Compound  Theory  Remark  Result
Mg (0001)/1L-PtSe2 contact  r2SCAN+rVV10 with HSE06 band edges  the sheet didn't stay whole; this method failed a lab check: a barrier's change between two contacts, against spectra  barrier height ΦBn 1.32 eV; barrier height ΦBp 0.418 eV
Re (10-10)/1L-GeSe contact  r2SCAN+rVV10 with HSE06 band edges  the sheet didn't stay whole; this method failed a lab check: a barrier's change between two contacts, against spectra  barrier height ΦBn 0.687 eV; barrier height ΦBp 1.18 eV
Fm-3m Au(110) on Cmc21 BaZnF4(010)  r2SCAN+rVV10 with HSE06 band edges  this method failed a lab check: a barrier's change between two metals on one substrate  barrier height ΦBn 2.18 eV; barrier height ΦBp 4.99 eV
CoAl–CdTe (110) interface  r2SCAN with HSE06 band edges  this method failed a lab check: a barrier's change between two contacts on one III–V crystal; this method failed a lab check: a barrier's change between two nitrides or other such compounds on Si or Ge  barrier height ΦBn 0.159 eV; barrier height ΦBp 1.08 eV
P-4m2 InGaAs2 (100) [zincblende (110)] with a P6_3/mmc C (0001) overlayer  r2SCAN+rVV10 with HSE06 band edges  this method failed a lab check: a barrier's change between two metals on one substrate  barrier height ΦBn 0.0644 eV; barrier height ΦBp 0.495 eV
Ir (001)/Al2O3 (100) (β-gallia structure)  r2SCAN+rVV10 with HSE06 band edges  -  barrier height ΦBn 3.24 eV
Fd-3m Si (100) with a Fd-3m SrPd2 (100) overlayer  r2SCAN+rVV10 with HSE06 band edges  this method failed a lab check: a barrier's change between two metals on one substrate  barrier height ΦBn 0.649 eV; barrier height ΦBp 0.466 eV
P6_3/mmc BN (0001) with a Fm-3m Ni (111) overlayer  r2SCAN+rVV10 with HSE06 band edges  this method failed a lab check: a barrier's change between two metals on one substrate  barrier height ΦBn 2.21 eV; barrier height ΦBp 3.30 eV
Sc (0001)/CaF2 (110) (fluorite structure)  r2SCAN+rVV10 with HSE06 band edges  -  barrier height ΦBn 2.00 eV
F-43m BP (110) with a Pbcn W2C (010) overlayer  r2SCAN+rVV10 with HSE06 band edges  this method failed a lab check: a barrier's change between two metals on one substrate  barrier height ΦBn 1.45 eV; barrier height ΦBp 0.504 eV
P4/nmm CaHBr (001) with a Pm-3m TmIn3 (110) overlayer  r2SCAN+rVV10 with HSE06 band edges  this method failed a lab check: a barrier's change between two metals on one substrate; 4f levels left out  barrier height ΦBn 0.751 eV; barrier height ΦBp 4.40 eV
Sn (100)/Li3PO4 (110) (lithiophosphate structure)  r2SCAN+rVV10 with HSE06 band edges  -  barrier height ΦBn 4.75 eV
Fdd2 Sr3P4 (010) with a P6/mmm SrAg5 (10-10) overlayer  r2SCAN+rVV10 with HSE06 band edges  this method failed a lab check: a barrier's change between two metals on one substrate  barrier height ΦBn 0.520 eV; barrier height ΦBp 0.981 eV
P63/mmc Mo2GaC(0001) on I-42d MgGeP2(110)  r2SCAN+rVV10 with HSE06 band edges  this method failed a lab check: a barrier's change between two metals on one substrate  barrier height ΦBn 0.686 eV; barrier height ΦBp 1.40 eV
Fm-3m Ag(111) on I-42m Cu2CdSnTe4(101), fit 3  r2SCAN+rVV10 with HSE06 band edges  this method failed a lab check: a barrier's change between two metals on one substrate  barrier height ΦBn 0.268 eV; barrier height ΦBp 0.244 eV
F-43m BAs (110) with a P-3m1 Sc2C (0001) overlayer, lattice match 3  r2SCAN+rVV10 with HSE06 band edges  this method failed a lab check: a barrier's change between two metals on one substrate  barrier height ΦBn 1.67 eV; barrier height ΦBp 0.0861 eV
Sb (0001)/ZrO2 (−111) (baddeleyite structure)  r2SCAN+rVV10 with HSE06 band edges  -  barrier height ΦBn 1.52 eV
R-3m CuAlO2 (01-12) with an I4/mmm MoSi2 (001) overlayer  r2SCAN+rVV10 with HSE06 band edges  this method failed a lab check: a barrier's change between two metals on one substrate  barrier height ΦBn 1.71 eV; barrier height ΦBp 1.78 eV
P4/nmm BiOCl (001) with a Fm-3m TaC (100) overlayer  r2SCAN+rVV10 with HSE06 band edges  this method failed a lab check: a barrier's change between two metals on one substrate  barrier height ΦBn -0.444 eV; barrier height ΦBp 3.81 eV
Pna2_1 ZnSiN2 (100) with a Fm-3m Cu (100) overlayer, lattice match 2  r2SCAN+rVV10 with HSE06 band edges  this method failed a lab check: a barrier's change between two metals on one substrate  barrier height ΦBn 2.53 eV; barrier height ΦBp 2.35 eV
I-42d AgInS2 (101) with a P6_3/m Nb3Te4 (10-10) overlayer  r2SCAN+rVV10 with HSE06 band edges  this method failed a lab check: a barrier's change between two metals on one substrate  barrier height ΦBn 0.570 eV; barrier height ΦBp 0.883 eV
Fm-3m TaN(100) on P63/mmc BN(0001), fit 2  r2SCAN+rVV10 with HSE06 band edges  this method failed a lab check: a barrier's change between two metals on one substrate  barrier height ΦBn 1.46 eV; barrier height ΦBp 4.06 eV
I4/mmm In(101) on Pnma ThSe2(001)  r2SCAN+rVV10 with HSE06 band edges  this method failed a lab check: a barrier's change between two metals on one substrate  barrier height ΦBn 0.253 eV; barrier height ΦBp 0.798 eV
Mo (110)/MgO (110) (rock salt structure)  r2SCAN+rVV10 with HSE06 band edges  -  barrier height ΦBn 2.60 eV